Calculated properties

compound & symmetry & system & functional & remark & surface energy γ [J/m²] & experiment \\
\hline
Be3 Mn12 Nb8 Zn1 & P2/m, no. 10 & (102̄) surface plane, treated as non-magnetic & DFT-PBEsol & - & 3.10 & - \\
Fe6 Mn2 Ta1 & I4₁/amd, no. 141 & (101) surface plane & DFT-r2SCAN & - & 2.38 & - \\
Hf1 Zn3 & Cmcm, no. 63 & (310) surface plane & DFT-r2SCAN & - & 1.48 & - \\
Ba1 F1 O2 & Cmme, no. 67 & (110) surface plane & DFT-r2SCAN & perhaps lowered by a distortion & 0.38 & - \\
Ba1 S5 V2 & Pmmn, no. 59 & (001) surface plane & r²SCAN+rVV10 & - & 0.38 & - \\
Nb3 Sn1 Ti4 & Im3̄m, no. 229 & (110) surface plane & DFT-r2SCAN & - & 1.95 & - \\
BaSO4 & I-4 & (001) surface & DFT-r2SCAN & - & 0.47 & - \\
C1 Cr6 N3 & R3, no. 146 & (112̄6) surface plane, treated as non-magnetic & DFT-PBEsol & - & 2.52 & - \\
Fe4 Ga1 Pt3 & I4/mmm, no. 139 & (100) surface plane & DFT-r2SCAN & - & 2.07 & - \\
silicon(IV) oxide & Cmc2₁, no. 36 & (110) surface plane & r²SCAN+rVV10 & perhaps lowered by a distortion & 1.65 & SiO2 (phase not stated): mean surface energy 0.287 J/m² \\
Fe1 Pd6 Rh1 & Fm3̄m, no. 225 & (110) surface plane & DFT-r2SCAN & - & 1.87 & - \\
B2 Mn1 Mo1 Nb1 & P4/mbm, no. 127 & (212) surface plane & DFT-r2SCAN & - & 3.06 & - \\
Cu4 Mg1 Sc1 & F4̄3m, no. 216 & (331) surface plane & DFT-r2SCAN & - & 1.64 & - \\
B2 Be19 C9 & P6₃mc, no. 186 & (0001) surface plane & DFT-r2SCAN & - & 1.52 & - \\
Cr2 La1 N6 Th2 & I4/mmm, no. 139 & (103) surface plane & DFT-PBEsol & - & 1.62 & - \\
Ba8 O27 Ta9 & P4/mmm, no. 123 & (100) surface plane & DFT-r2SCAN & - & 1.13 & - \\
Ba1 Hg1 Sn1 Te4 & Fdd2, no. 43 & (101) surface plane & r²SCAN+rVV10 & - & 0.45 & - \\
Mo6Co5Si7 & Ama2 & (100) surface, no spin & DFT-r2SCAN & - & 2.48 & - \\
Fe6 Mn2 Zr1 & I4₁/amd, no. 141 & (102) surface plane & DFT-r2SCAN & - & 2.16 & - \\
CrTa17N9 & Cm & (111) surface & DFT-r2SCAN & - & 2.95 & - \\
CuV8O20 & P2/m & (100) surface & DFT-r2SCAN & perhaps lowered by a distortion & 0.23 & - \\
RbOCN & Pbcm & (010) surface & r²SCAN+rVV10 & - & 0.31 & - \\
rubidium polyphosphate & C2/c, no. 15 & (001) surface plane & DFT-r2SCAN & - & 0.10 & - \\
Mg3 Mo1 N4 & P6̄m2, no. 187 & (101̄3) surface plane & DFT-r2SCAN & may be polar & 1.10 & - \\
tulameenite (FePt₂Cu) & - & (101) surface plane & DFT-r2SCAN & - & 2.04 & - \\
C2 F4 O4 S1 & P2₁/c, no. 14 & (101) surface plane & r²SCAN+rVV10 & - & 0.12 & - \\
KNbSe2 & P63/mmc & (0001) surface, another cut & DFT-r2SCAN & may be polar & 0.96 & - \\
Ba1 Co1 O2 & C2, no. 5 & (102̄) surface plane & DFT-r2SCAN & - & 0.66 & - \\
Sr2ScO3Cl & P-421m & (001) surface & r²SCAN+rVV10 & - & 0.29 & - \\
Fe7 Ge1 & Fm3̄m, no. 225 & (110) surface plane & r²SCAN+rVV10 & - & 2.48 & - \\
C6 Ca1 Fe3 La2 & Amm2, no. 38 & (111) surface plane & DFT-r2SCAN & - & 1.30 & - \\
strontium monotelluride & Cmcm, no. 63 & (010) surface plane & r²SCAN+rVV10 & - & 0.30 & - \\